| compound | theory | remark | result |
|---|---|---|---|
| a-Si0.849N0.151:H (7 at.% H, 2.344 g/cc) | r²SCAN+rVV10 | a learned potential made the glass | tensile modulus 117 GPa; mean nearest-neighbour bond distance 2.220 angstrom; energy of formation from the elements -0.00120 eV/atom; P -0.54 GPa |
| a-Si0.822B0.078N0.1:H (10 at.% H, 2.153 g/cc) | r²SCAN+rVV10 | a learned potential made the glass | tensile modulus 103 GPa; mean nearest-neighbour bond distance 2.235 angstrom; energy of formation from the elements 0.116 eV/atom; P -2.3 GPa |
| a-Si0.321B0.512C0.167:H (16 at.% H, 1.991 g/cc) | r²SCAN+rVV10 | a learned potential made the glass | tensile modulus 114 GPa; ⟨CN⟩ 4.65; mean nearest-neighbour bond distance 1.914 angstrom; energy of formation from the elements 0.246 eV/atom; P -2.7 GPa |
| a-SiN0.351 (2.689 g/cc) | r²SCAN+rVV10 | a learned potential made the glass | tensile modulus 148 GPa; ⟨CN⟩ 3.77; mean nearest-neighbour bond distance 2.097 angstrom; energy of formation from the elements -0.266 eV/atom; P 2.8 GPa |
| a-SiN1.083 (2.834 g/cc) | r²SCAN+rVV10 | a learned potential made the glass | tensile modulus 233 GPa; mean nearest-neighbour bond distance 1.819 angstrom; energy of formation from the elements -0.909 eV/atom; P -5.5 GPa |
| a-Si0.323C0.677:H (38 at.% H, 1.553 g/cc) | r²SCAN+rVV10 | a learned potential made the glass | tensile modulus 67.2 GPa; mean nearest-neighbour bond distance 1.818 angstrom; energy of formation from the elements 0.0892 eV/atom; P -0.31 GPa |
| a-C:H (49 at.% H, 1.626 g/cc) | r²SCAN+rVV10 | a learned potential made the glass | tensile modulus 70.9 GPa; ⟨CN⟩ 3.41; mean nearest-neighbour bond distance 1.468 angstrom; energy of formation from the elements 0.0658 eV/atom; P 5.8 GPa |
| a-Si-N-O (39 at.% N and 5 at.% O, balance Si, 2.488 g/cc) | r²SCAN+rVV10 | a learned potential made the glass | tensile modulus 162 GPa; ⟨CN⟩ 3.46; mean nearest-neighbour bond distance 1.921 angstrom; energy of formation from the elements -0.805 eV/atom; P -4.2 GPa |